We ran HSE06 on defect complex of an oxygen vacancy and an added hydrogen atom near the a-HfO$_{2}$/a-InGa$_{3}$Zn$_{2}$O$_{8}$ heterointerface (at a depth of 2.0 Å in amorphous HfO$_{2}$ from interface 1) (remark: one site in one model; includes a wider rearrangement of the stack; a lower structure may be missing; the passivant doesn't stay bonded at the defect; not checked against measurements) and found that its binding energy (positive if bound) relative to a free H atom (Fermi level at the VBM of amorphous InGa3Zn2O8) is 6.37 eV, its binding energy (positive if bound) relative to a free H atom (Fermi level at mid-gap of amorphous InGa3Zn2O8) is 4.94 eV and its binding energy (positive if bound) relative to a free H atom (Fermi level at the CBM of amorphous InGa3Zn2O8) is 3.51 eV. When N$_{2}$H$_{4}$* on Cu(111) is calculated with r2SCAN+rVV10//rev-vdW-DF2 (remark: the same calculation in rev-vdW-DF2 missed its lab check on binding energies), the harmonic free energy of adsorption at 10 Pa (200 °C) is 0.17 eV, the harmonic free energy of adsorption at 10 Pa (300 °C) is 0.40 eV and the harmonic free energy of adsorption at 10 Pa (400 °C) is 0.62 eV. We ran PBEsol on a $\mathrm{Al_{i}}$ center in HZO in Pc, No. 7 (ordered phase of the alloy, lowest-energy point on the hopping path) (remark: a rival form or path lies close; not checked against measurements) and found that its relaxation volume (charge +3, Fermi level at the valence band top) is 15.3 Å³ and its relaxation volume (charge +3, Fermi level at the conduction band bottom) is 22.0 Å³. When the dissociation of [Cu(C$_{6}$H$_{5}$N$_{3}$)(H$_{2}$O)$_{5}$]²⁺ into [Cu(C$_{6}$H$_{4}$N$_{3}$)(H$_{2}$O)$_{4}$]⁺, H$_{2}$O and H⁺ in water (ligand, in any protonation state: benzotriazole) is calculated with ωB97M-V/SMD//B3LYP-D4 with 12 explicit outer waters (remark: this method missed its lab check; the method's mean absolute error on like measurements is 1.6 log units), the pKa at 25 °C is 4.6 and the standard Gibbs energy of reaction at 25 °C is 26.3 kJ/mol.